Simulation summary

Crystal & Symmetry & Functional & Result \\
\hline
Zr2AgAl & I4/mmm & AM05 & heat of formation -0.3 eV/atom \\
RhMo$_2$V$_3$ & P4/mmm & HSE06 & N(E) within ~0.2 eV of E$_F$ 0.448 states/eV per atom \\
CdRbPO$_4$ & I$\bar{4}$ & HSE06 & calculated E$_g$^dir 5.186 eV \\
CoYH$_6$ & R$\bar{3}$m & PBEsol & m$_h$* (harmonic average over directions) 0.326 m_e; Voigt–Reuss–Hill shear modulus 58.02 GPa; isotropic Young's modulus in the Voigt–Reuss–Hill (VRH) scheme 142.8 GPa; elastic tensor component C$_{11}$ 190.2 GPa; elastic tensor component C$_{12}$ 48.89 GPa \\